First-principles data

Within SevenNet-0 (machine-learned potential), VCo2Ni3 in Cm is found to have a shear modulus (VRH average) of 56.45 GPa, a Hill Young's modulus EH of 152.4 GPa, a Γ-point frequency of the computational cell's topmost phonon branch of 278.4 cm-1, a ΔE_mix vs. C2/m VNi5 and C2/m VCo5 of 32.95 meV atom⁻¹, a Poisson's ratio from the Hill-averaged bulk and shear moduli of 0.350 and a polycrystalline longitudinal elastic wave velocity vl of 5.290 km s⁻¹.

A neutral Tl vacancy in TlGaO2 in Ima2 (32-atom cell, from the pure elements) was studied in SOGGA (remark: doubtful: it includes the strain energy of another functional's geometry), where its E_f equals 1.63 eV.